HSE06 hybrid DFT run on Pb₄Cd₃Te₂SSe₄ (Cm, No. 8) (remark: doubtful: it includes the strain energy of another functional's geometry) finished: energy relative to the composition-weighted average of Pb₄Cd₃S₃Se₄ and Pb₄Cd₃Te₃Se₄ in their Cm forms = 5.803 meV/atom